1. ThPtGe (F-43m): r²SCAN theoretical band gap 0.32 eV
2. MoPO4 (Cmcm): HSE06 theoretical band gap 3.24 eV
3. In2Sn7Te10 (P4/mmm): r2SCAN+rVV10 theoretical band gap 0.00 eV
4. LuHf2ZrN5 (Cmcm): DD-r2SCANH with spin-orbit coupling theoretical band gap 1.17 eV
5. Ni4Zn3Ge (Im-3m): r²SCAN theoretical band gap 0.00 eV
6. Hf3N4 (Pnma): HSE06 theoretical band gap 1.83 eV [measured: Hf3N4 (cubic (c-Hf3N4), I-43d): band gap 1.8 eV]
7. MgCd2ZnS4 (I-42m): HSE06 theoretical band gap 2.88 eV
8. Be13C5N2 (P4/mmm): r2SCANh theoretical band gap 2.52 eV